crystal	symmetry	lab value	method	result
CuSiAsTe	Pmn21, #31	-	DFT-r2SCAN	density 5.28 g/cm^3; cohesive energy E_c 3.52 eV atom⁻¹; total DOS at the Fermi energy 0.136 per eV per atom
Ti2Co5GaB2	P4/mbm	-	DFT-r2SCAN	density 7.66 g/cm^3; signed distance to the hull of all other phases (positive above) 51 meV per atom; cohesive energy E_c 5.31 eV atom⁻¹; total DOS at the Fermi energy 0.40 per eV per atom
MgHgZn2Se4	I-4, #82	-	r2SCAN+rVV10	density 5.62 g/cm^3; signed distance to the hull of all other phases (positive above) 22 meV per atom; cohesive energy E_c 2.91 eV atom⁻¹
Ag2SiTe2Se	Cmc21, #36	-	DFT-r2SCAN	density 5.63 g/cm^3; signed distance to the hull of all other phases (positive above) 62 meV per atom; cohesive energy E_c 3.06 eV atom⁻¹
Na2ZnGeO4	Pc	-	DFT-r2SCAN	density 3.89 g/cm^3; signed distance to the hull of all other phases (positive above) -20 meV per atom; cohesive energy E_c 4.25 eV atom⁻¹
Ag3SiTe4	I-42m, #121	-	DFT-r2SCAN	density 5.86 g/cm^3; signed distance to the hull of all other phases (positive above) 17 meV per atom; cohesive energy E_c 2.88 eV atom⁻¹; total DOS at the Fermi energy 0.79 per eV per atom
MgGa2O4	P21/c, #14	MgGa2O4 (spinel, Fd-3m): density 5.298 g/cm³ (X-ray density)	DFT-r2SCAN	density 4.32 g/cm^3; signed distance to the hull of all other phases (positive above) 122 meV per atom; cohesive energy E_c 4.95 eV atom⁻¹
Ba6Pt	Pnma, #62	-	DFT-r2SCAN	density 4.11 g/cm^3; cohesive energy E_c 2.89 eV atom⁻¹; total DOS at the Fermi energy 0.80 per eV per atom
double perovskite Ba2ScTaO6	Fm-3m, #225	-	r2SCAN+rVV10	density 7.16 g/cm^3; signed distance to the hull of all other phases (positive above) -108 meV per atom; cohesive energy E_c 6.98 eV atom⁻¹
TiTaAlC	P-3m1, #164	-	DFT-r2SCAN	density 7.90 g/cm^3; signed distance to the hull of all other phases (positive above) 30 meV per atom; cohesive energy E_c 6.66 eV atom⁻¹; total DOS at the Fermi energy 0.24 per eV per atom
Ta2MoTe6	C2/m	-	r2SCAN+D4	density 8.40 g/cm^3; signed distance to the hull of all other phases (positive above) 17 meV per atom; total DOS at the Fermi energy 0.27 per eV per atom
Sr6Rh5O15	R32, #155	-	DFT-r2SCAN	density 6.03 g/cm^3; signed distance to the hull of all other phases (positive above) -12 meV per atom; cohesive energy E_c 5.09 eV atom⁻¹
BaAg3Zn2	Cmcm, #63	-	r2SCAN+rVV10	density 7.65 g/cm^3; signed distance to the hull of all other phases (positive above) -17 meV per atom; cohesive energy E_c 2.73 eV atom⁻¹; total DOS at the Fermi energy 0.41 per eV per atom
ErCo3Ni2	P6/mmm, #191	-	DFT-r2SCAN	density 9.53 g/cm^3; signed distance to the hull of all other phases (positive above) 53 meV per atom; total DOS at the Fermi energy 0.96 per eV per atom
CaZrO3	R3c, #161	CaZrO3 (perovskite type, Pnma): density 4.621 g/cm³ (X-ray cell volume)	DFT-r2SCAN	density 4.49 g/cm^3; signed distance to the hull of all other phases (positive above) 12 meV per atom; cohesive energy E_c 6.84 eV atom⁻¹
Sc5Se6	C2/m, #12	-	DFT-r2SCAN	density 4.82 g/cm^3; signed distance to the hull of all other phases (positive above) 22 meV per atom; cohesive energy E_c 5.13 eV atom⁻¹; total DOS at the Fermi energy 0.38 per eV per atom
Sc2Ti2O7	C2/m	-	r2SCAN+rVV10	density 3.46 g/cm^3; signed distance to the hull of all other phases (positive above) 25 meV per atom; cohesive energy E_c 7.07 eV atom⁻¹
Ba4Pd3Cu	Pmm2, #25	-	r2SCAN+rVV10	density 6.40 g/cm^3; signed distance to the hull of all other phases (positive above) 19 meV per atom; cohesive energy E_c 3.72 eV atom⁻¹; total DOS at the Fermi energy 0.46 per eV per atom
SrAu2As4	Fddd	-	DFT-r2SCAN	density 7.40 g/cm^3; signed distance to the hull of all other phases (positive above) 32 meV per atom; cohesive energy E_c 3.31 eV atom⁻¹
ScHf2Sb	Cmcm	-	DFT-r2SCAN	density 9.47 g/cm^3; signed distance to the hull of all other phases (positive above) -34 meV per atom; cohesive energy E_c 5.43 eV atom⁻¹; total DOS at the Fermi energy 0.76 per eV per atom
CoPt5	P4/mmm	-	DFT-r2SCAN	density 19.51 g/cm^3; signed distance to the hull of all other phases (positive above) 34 meV per atom; cohesive energy E_c 5.59 eV atom⁻¹; total DOS at the Fermi energy 1.07 per eV per atom
Mg2GeSiP4	I-4, #82	-	DFT-r2SCAN	density 2.64 g/cm^3; signed distance to the hull of all other phases (positive above) 1 meV per atom; cohesive energy E_c 3.65 eV atom⁻¹
Ti4AlGe7	I-4m2, #119	-	DFT-r2SCAN	density 6.32 g/cm^3; signed distance to the hull of all other phases (positive above) 9 meV per atom; cohesive energy E_c 4.57 eV atom⁻¹; total DOS at the Fermi energy 0.22 per eV per atom
ZnC4N2H14Cl4	P21/c, #14	-	r2SCAN+D4	density 1.97 g/cm^3; signed distance to the hull of all other phases (positive above) 59 meV per atom